Relaxed structures from a DFT study of Au on W's site at the 1/2⟨111⟩ edge dislocation in W (Im-3m)

They can include metastable forms and reference structures, such as a clean host or a free molecule. Learned potentials proposed many of the starting structures, and made any amorphous part.

The defect in the dipole's cell (AuW608), relaxed in PBEsol with the first 428 atoms held:
609
Lattice="39.8148 0 0 0.4843 31.2347 -2.5757 0 0 7.7272" pbc="T T T"
W 0.711 15.689 -1.291
W 3.355 15.82 -1.294
W 16.659 15.759 -1.286
W 6.01 15.929 -1.294
W 14.012 15.882 -1.284
W 8.679 15.984 -1.291
W 11.351 15.967 -1.287
W 0.592 20.234 -1.29
W 3.272 20.339 -1.292
W 16.762 20.297 -1.286
W 5.967 20.417 -1.292
W 11.377 20.444 -1.288
W 14.076 20.389 -1.286
W 8.672 20.455 -1.29
W 0.388 24.712 -1.285
W 3.152 24.807 -1.289
W 16.925 24.777 -1.291
W 5.909 24.88 -1.291
W 8.663 24.918 -1.29
W 11.415 24.911 -1.289
W 14.168 24.861 -1.289
W 37.164 28.962 -1.287
W 40.011 29.091 -1.287
W 3.028 29.21 -1.289
W 17.08 29.177 -1.29
W 5.849 29.31 -1.29
W 14.257 29.289 -1.29
W 8.653 29.368 -1.291
W 11.45 29.361 -1.29
W 5.374 9.097 -0.057
W 7.901 9.272 -0.063
W 0.574 0.068 -0.001
W 17.627 0.074 -0.002
W 3.426 0.197 -0.001
W 14.772 0.211 -0.003
W 6.273 0.311 -0.003
W 11.928 0.324 0
W 9.102 0.365 -0.002
W 26.237 4.12 -0.001
W 29.012 4.095 0
W 31.789 4.123 0.001
W 23.455 4.192 0
W 34.573 4.195 0
W 20.657 4.295 0.002
W 37.372 4.295 -0.003
W 0.37 4.408 -0.006
W 17.84 4.415 0.005
W 3.21 4.536 -0.01
W 14.991 4.553 0.006
W 6.105 4.687 -0.01
W 12.079 4.715 -0.001
W 9.093 4.819 0
W 23.569 8.638 -0.002
W 26.292 8.576 -0.002
W 29.019 8.553 -0.001
W 31.748 8.574 0.001
W 34.474 8.634 0.002
W 20.855 8.729 0.001
W 37.193 8.722 -0.002
W 18.154 8.838 0.008
W 39.901 8.827 -0.008
W 2.76 8.949 -0.023
W 15.489 8.968 0.026
W 10.375 9.293 0.041
W 37.052 13.234 0.002
W 21.007 13.252 -0.003
W 18.364 13.384 -0.001
W 39.701 13.363 0
W 2.523 13.502 -0.004
W 15.731 13.528 0.002
W 5.157 13.643 -0.005
W 7.801 13.742 -0.004
W 13.098 13.666 0.002
W 10.452 13.753 0
W 39.592 17.923 -0.003
W 2.43 18.047 -0.005
W 5.097 18.148 -0.005
W 15.82 18.071 0.002
W 7.779 18.21 -0.003
W 10.468 18.217 0
W 13.151 18.166 0.002
W 39.41 22.452 0.003
W 2.308 22.552 -0.002
W 5.031 22.632 -0.004
W 15.933 22.578 -0.001
W 7.758 22.681 -0.003
W 10.486 22.687 -0.001
W 13.212 22.651 0
W 39.164 26.873 0.003
W 2.158 26.983 0
W 16.072 27.02 -0.002
W 4.952 27.076 -0.002
W 7.733 27.134 -0.003
W 10.508 27.145 -0.002
W 13.285 27.104 -0.001
W 21.919 31.124 0
W 36.119 31.087 -0.002
W 38.972 31.217 -0.001
W 12.895 9.13 0.063
W 7.845 6.914 1.249
W 25.276 1.925 1.288
W 28.078 1.872 1.288
W 30.875 1.887 1.288
W 22.458 2.027 1.288
W 33.685 1.962 1.288
W 36.509 2.071 1.286
W 19.623 2.152 1.289
W 39.346 2.193 1.285
W 2.385 2.325 1.284
W 16.77 2.29 1.288
W 13.895 2.44 1.286
W 5.261 2.468 1.286
W 8.141 2.579 1.282
W 11.014 2.568 1.288
W 28.098 6.325 1.287
W 30.85 6.332 1.288
W 22.591 6.436 1.289
W 25.346 6.362 1.287
W 33.605 6.383 1.288
W 19.829 6.534 1.292
W 36.365 6.465 1.286
W 17.058 6.646 1.3
W 39.13 6.564 1.281
W 2.091 6.674 1.271
W 4.908 6.789 1.259
W 14.248 6.765 1.31
W 11.331 6.902 1.325
W 25.418 10.831 1.284
W 28.12 10.79 1.286
W 30.826 10.796 1.288
W 33.528 10.847 1.29
W 22.728 10.913 1.284
W 36.219 10.936 1.29
W 20.054 11.022 1.287
W 38.894 11.047 1.287
W 17.401 11.149 1.293
W 1.731 11.175 1.279
W 4.355 11.326 1.27
W 14.775 11.3 1.302
W 6.958 11.479 1.267
W 9.565 11.543 1.288
W 12.173 11.461 1.306
W 38.766 15.598 1.287
W 1.592 15.734 1.284
W 17.539 15.714 1.289
W 14.896 15.844 1.292
W 4.239 15.86 1.281
W 12.24 15.945 1.29
W 6.899 15.955 1.283
W 9.57 15.986 1.287
W 1.483 20.271 1.284
W 4.169 20.369 1.283
W 6.868 20.435 1.285
W 12.278 20.431 1.289
W 14.973 20.361 1.29
W 9.574 20.457 1.287
W 1.309 24.746 1.289
W 4.072 24.835 1.286
W 15.086 24.836 1.286
W 6.828 24.898 1.285
W 9.58 24.921 1.286
W 12.332 24.899 1.287
W 38.115 29.006 1.289
W 1.141 29.131 1.288
W 18.025 29.135 1.285
W 3.97 29.246 1.286
W 6.786 29.336 1.285
W 12.383 29.343 1.285
W 15.196 29.255 1.286
W 9.586 29.374 1.285
W 3.644 8.994 2.544
W 6.228 9.16 2.504
W 8.746 9.3 2.54
W 18.579 0.028 2.575
W 1.525 0.112 2.575
W 4.377 0.238 2.574
W 15.724 0.166 2.573
W 7.218 0.338 2.571
W 12.874 0.291 2.574
W 10.042 0.362 2.574
W 27.163 4.106 2.575
W 29.937 4.099 2.576
W 32.716 4.143 2.576
W 24.384 4.164 2.575
W 35.505 4.226 2.575
W 21.591 4.258 2.577
W 38.308 4.331 2.572
W 1.313 4.449 2.568
W 18.781 4.373 2.579
W 15.946 4.505 2.583
W 4.167 4.583 2.566
W 7.089 4.737 2.574
W 13.058 4.661 2.581
W 10.076 4.81 2.566
W 24.476 8.614 2.573
W 27.2 8.563 2.574
W 29.928 8.555 2.576
W 32.656 8.59 2.577
W 21.758 8.696 2.575
W 35.381 8.661 2.577
W 19.052 8.8 2.581
W 38.098 8.755 2.572
W 0.982 8.865 2.564
W 16.375 8.921 2.593
W 13.754 9.07 2.625
W 11.222 9.255 2.642
W 35.28 13.158 2.579
W 19.244 13.339 2.574
W 37.936 13.276 2.577
W 0.766 13.408 2.574
W 16.608 13.479 2.577
W 3.401 13.55 2.571
W 13.976 13.623 2.578
W 6.037 13.683 2.571
W 11.336 13.732 2.577
W 8.685 13.758 2.573
W 0.66 17.966 2.572
W 16.705 18.033 2.577
W 3.317 18.084 2.57
W 14.043 18.138 2.578
W 5.99 18.174 2.571
W 8.675 18.219 2.573
W 11.364 18.205 2.576
W 0.498 22.487 2.577
W 16.838 22.548 2.574
W 3.215 22.581 2.572
W 14.12 22.63 2.576
W 5.939 22.653 2.572
W 8.667 22.688 2.573
W 11.395 22.68 2.575
W 40.102 26.911 2.577
W 3.09 27.016 2.574
W 17.005 26.986 2.572
W 5.88 27.1 2.573
W 8.658 27.144 2.573
W 11.433 27.137 2.574
W 14.212 27.08 2.574
W 37.07 31.13 2.574
W 20.015 31.216 2.575
W 3.022 6.712 3.841
W 5.87 6.835 3.829
W 5.223 11.382 3.842
W 7.826 11.514 3.846
W 26.212 1.9 3.864
W 29.01 1.869 3.864
W 31.81 1.906 3.864
W 23.399 1.989 3.863
W 34.625 1.996 3.863
W 20.57 2.109 3.864
W 37.454 2.111 3.861
W 0.48 2.236 3.86
W 17.724 2.243 3.864
W 3.342 2.372 3.86
W 14.856 2.39 3.862
W 6.223 2.512 3.862
W 11.973 2.532 3.86
W 9.099 2.584 3.859
W 26.263 6.345 3.862
W 29.015 6.322 3.863
W 31.768 6.345 3.864
W 23.51 6.408 3.863
W 34.524 6.407 3.863
W 20.75 6.499 3.866
W 37.286 6.497 3.86
W 0.238 6.599 3.854
W 17.984 6.607 3.872
W 15.193 6.724 3.884
W 8.96 6.919 3.85
W 12.319 6.864 3.899
W 26.318 10.813 3.861
W 29.022 10.786 3.862
W 31.728 10.808 3.864
W 23.624 10.882 3.859
W 34.427 10.874 3.866
W 20.943 10.983 3.861
W 37.113 10.971 3.865
W 18.283 11.105 3.866
W 39.78 11.088 3.86
W 2.609 11.222 3.852
W 15.648 11.246 3.874
W 13.041 11.413 3.883
W 10.437 11.53 3.874
W 37.005 15.508 3.865
W 39.646 15.643 3.862
W 18.419 15.668 3.863
W 2.473 15.778 3.858
W 15.778 15.802 3.867
W 5.124 15.897 3.857
W 13.127 15.916 3.867
W 7.788 15.974 3.86
W 10.46 15.981 3.864
W 39.518 20.195 3.863
W 2.377 20.306 3.859
W 15.868 20.331 3.865
W 5.068 20.395 3.859
W 7.77 20.447 3.861
W 13.178 20.412 3.865
W 10.476 20.453 3.863
W 39.28 24.678 3.868
W 2.231 24.778 3.863
W 16.005 24.808 3.861
W 4.99 24.859 3.861
W 7.746 24.911 3.861
W 10.498 24.919 3.862
W 13.25 24.882 3.862
W 39.063 29.049 3.864
W 18.971 29.092 3.86
W 2.086 29.171 3.863
W 16.137 29.217 3.861
W 4.91 29.28 3.861
W 13.319 29.319 3.861
W 7.72 29.356 3.861
W 10.518 29.371 3.861
W 16.676 0.12 5.149
W 5.325 0.277 5.149
W 13.822 0.253 5.149
W 8.161 0.356 5.148
W 36.438 4.259 5.149
W 39.246 4.369 5.146
W 2.259 4.491 5.142
W 5.133 4.634 5.141
W 11.078 4.768 5.137
W 25.384 8.593 5.149
W 39.001 8.79 5.146
W 1.873 8.905 5.135
W 4.513 9.043 5.108
W 7.064 9.223 5.073
W 20.125 13.295 5.148
W 1.645 13.455 5.149
W 4.278 13.598 5.146
W 6.918 13.717 5.147
W 38.711 17.879 5.149
W 1.544 18.008 5.147
W 4.206 18.118 5.146
W 6.884 18.195 5.147
W 4.122 22.608 5.147
W 6.848 22.669 5.148
W 17.939 26.949 5.147
W 6.806 27.119 5.148
W 9.583 27.148 5.149
W 15.141 27.052 5.149
W 39.438 0.025 5.15
W 2.475 0.155 5.151
W 10.984 0.347 5.151
W 25.311 4.14 5.151
W 28.088 4.098 5.151
W 30.863 4.108 5.152
W 22.524 4.224 5.152
W 33.644 4.167 5.151
W 19.72 4.334 5.154
W 16.896 4.459 5.158
W 14.028 4.606 5.156
W 8.095 4.783 5.159
W 28.11 8.556 5.15
W 30.838 8.562 5.152
W 33.565 8.611 5.153
W 22.663 8.666 5.15
W 36.287 8.69 5.151
W 19.952 8.763 5.154
W 17.263 8.878 5.163
W 14.616 9.017 5.187
W 12.057 9.2 5.225
W 9.556 9.3 5.156
W 36.167 13.195 5.154
W 38.819 13.319 5.152
W 17.486 13.431 5.151
W 14.854 13.577 5.154
W 12.218 13.703 5.154
W 9.568 13.762 5.15
W 17.589 17.992 5.153
W 14.932 18.106 5.154
W 9.572 18.221 5.15
W 12.259 18.189 5.153
W 1.403 22.52 5.151
W 15.027 22.606 5.151
W 9.577 22.69 5.15
W 12.304 22.668 5.151
W 38.225 26.834 5.155
W 1.223 26.947 5.152
W 4.022 27.047 5.15
W 12.358 27.123 5.15
W 35.168 31.045 5.15
W 20.968 31.17 5.151
W 38.021 31.173 5.15
W 27.145 1.883 6.44
W 29.943 1.875 6.44
W 32.746 1.932 6.439
W 24.338 1.955 6.439
W 35.567 2.032 6.438
W 21.515 2.067 6.44
W 18.675 2.197 6.44
W 38.399 2.151 6.436
W 1.431 2.28 6.436
W 15.814 2.339 6.439
W 4.301 2.42 6.437
W 12.933 2.49 6.436
W 7.182 2.55 6.436
W 10.057 2.582 6.439
W 27.181 6.332 6.438
W 29.933 6.325 6.439
W 24.428 6.383 6.439
W 32.686 6.362 6.44
W 35.444 6.435 6.438
W 21.671 6.467 6.441
W 38.208 6.53 6.435
W 1.163 6.636 6.426
W 18.907 6.569 6.446
W 3.961 6.749 6.413
W 6.849 6.882 6.393
W 27.219 10.799 6.437
W 29.924 10.788 6.439
W 32.629 10.825 6.441
W 21.835 10.947 6.436
W 24.52 10.855 6.435
W 35.324 10.903 6.442
W 38.005 11.008 6.439
W 0.849 11.131 6.433
W 19.167 11.063 6.44
W 16.523 11.196 6.447
W 3.483 11.273 6.424
W 6.089 11.435 6.417
W 8.694 11.537 6.429
W 37.886 15.553 6.44
W 16.128 6.685 6.456
W 13.293 6.811 6.466
W 10.273 6.922 6.451
W 13.906 11.357 6.457
W 11.304 11.501 6.455
W 27.271 19.718 -1.293
W 29.877 19.721 -1.275
W 32.492 19.825 -1.257
W 24.668 19.869 -1.322
W 22.06 20.04 -1.303
W 35.103 19.979 -1.271
W 37.743 20.111 -1.282
W 19.421 20.179 -1.293
W 25.311 24.409 -1.335
W 34.646 24.496 -1.259
W 22.47 24.559 -1.312
W 37.435 24.605 -1.275
W 19.687 24.677 -1.299
W 25.679 28.736 -1.291
W 28.55 28.654 -1.285
W 31.425 28.705 -1.284
W 34.306 28.832 -1.284
W 22.792 28.898 -1.29
W 19.924 29.046 -1.291
W 28.632 24.309 -1.24
W 31.779 24.387 -1.234
W 26.508 22.022 -0.144
W 23.958 22.216 -0.052
W 29.025 13.023 0
W 31.713 13.05 0.003
W 23.664 13.135 -0.006
W 26.338 13.053 -0.004
W 34.389 13.127 0.004
W 26.37 17.525 -0.005
W 29.026 17.485 0.001
W 31.67 17.54 0.007
W 23.736 17.66 -0.01
W 34.311 17.653 0.009
W 21.104 17.807 -0.006
W 36.947 17.79 0.002
W 18.469 17.946 0
W 28.992 21.95 0.047
W 34.066 22.209 0.044
W 36.717 22.338 0.017
W 21.321 22.363 -0.021
W 18.641 22.482 -0.006
W 27.562 26.437 0.003
W 30.544 26.478 0.008
W 24.591 26.621 -0.012
W 33.486 26.625 0.015
W 21.71 26.783 -0.011
W 36.345 26.753 0.01
W 18.878 26.911 -0.006
W 27.613 30.89 0
W 30.435 30.889 0.004
W 24.778 30.983 -0.003
W 33.273 30.971 0.002
W 31.495 22.043 0.103
W 26.311 24.356 1.24
W 25.467 15.32 1.282
W 28.135 15.259 1.286
W 30.809 15.272 1.291
W 22.815 15.436 1.281
W 33.471 15.352 1.294
W 36.122 15.468 1.291
W 20.175 15.572 1.284
W 28.147 19.7 1.281
W 25.538 19.821 1.254
W 30.752 19.751 1.32
W 33.357 19.875 1.315
W 22.936 19.987 1.266
W 35.978 20.025 1.301
W 20.306 20.136 1.279
W 38.628 20.154 1.29
W 17.65 20.26 1.288
W 29.769 24.314 1.343
W 32.751 24.423 1.326
W 23.416 24.516 1.257
W 35.581 24.532 1.312
W 20.614 24.639 1.272
W 38.359 24.641 1.296
W 17.846 24.747 1.282
W 26.637 28.696 1.285
W 29.505 28.653 1.295
W 32.385 28.744 1.29
W 23.755 28.842 1.286
W 35.262 28.877 1.291
W 20.878 28.999 1.285
W 27.327 21.963 2.464
W 24.818 22.157 2.495
W 22.207 22.319 2.546
W 27.234 13.037 2.572
W 29.922 13.025 2.576
W 24.554 13.102 2.57
W 32.607 13.071 2.58
W 21.891 13.209 2.571
W 27.253 17.506 2.571
W 29.911 17.482 2.577
W 24.618 17.616 2.568
W 32.552 17.574 2.585
W 35.19 17.698 2.583
W 21.982 17.756 2.567
W 37.828 17.835 2.576
W 19.349 17.902 2.574
W 34.942 22.253 2.608
W 19.537 22.445 2.565
W 37.61 22.375 2.586
W 28.547 26.411 2.586
W 31.543 26.531 2.587
W 25.576 26.552 2.567
W 22.661 26.735 2.563
W 34.445 26.671 2.59
W 37.288 26.795 2.583
W 19.818 26.871 2.568
W 25.727 30.944 2.573
W 28.555 30.877 2.577
W 31.38 30.909 2.579
W 34.223 31.009 2.576
W 22.877 31.072 2.574
W 29.806 21.955 2.702
W 32.335 22.109 2.651
W 26.418 19.782 3.849
W 23.802 19.927 3.835
W 27.334 24.29 3.832
W 24.358 24.477 3.824
W 21.541 24.6 3.843
W 26.355 15.293 3.858
W 29.026 15.257 3.864
W 31.697 15.294 3.868
W 23.698 15.394 3.855
W 34.356 15.388 3.869
W 21.055 15.526 3.859
W 29.023 19.682 3.863
W 31.625 19.783 3.901
W 34.229 19.928 3.884
W 21.184 20.09 3.851
W 36.862 20.068 3.872
W 18.538 20.22 3.861
W 30.843 24.346 3.917
W 33.712 24.463 3.897
W 36.513 24.569 3.88
W 18.768 24.712 3.855
W 27.593 28.666 3.861
W 30.464 28.67 3.87
W 24.715 28.788 3.862
W 33.347 28.788 3.866
W 21.834 28.949 3.861
W 36.217 28.921 3.866
W 25.603 22.101 5.038
W 28.129 13.026 5.15
W 25.446 13.076 5.146
W 22.776 13.17 5.146
W 25.49 17.566 5.141
W 22.858 17.706 5.141
W 20.228 17.856 5.149
Au 28.154 21.985 5.109
W 23.067 22.268 5.112
W 20.428 22.405 5.137
W 17.739 22.516 5.147
W 23.624 26.681 5.14
W 20.762 26.828 5.142
W 26.671 30.913 5.149
W 30.818 13.035 5.154
W 33.499 13.097 5.155
W 28.139 17.481 5.15
W 30.794 17.505 5.16
W 33.434 17.611 5.161
W 36.069 17.745 5.156
W 33.211 22.161 5.208
W 35.831 22.296 5.175
W 38.509 22.413 5.159
W 29.547 26.43 5.151
W 26.563 26.484 5.151
W 32.518 26.58 5.171
W 35.397 26.712 5.164
W 29.494 30.879 5.154
W 32.325 30.937 5.154
W 23.829 31.026 5.15
W 30.703 22.002 5.269
W 27.246 15.273 6.436
W 29.918 15.26 6.442
W 32.585 15.321 6.446
W 24.581 15.355 6.432
W 35.239 15.427 6.444
W 21.935 15.481 6.434
W 19.296 15.619 6.437
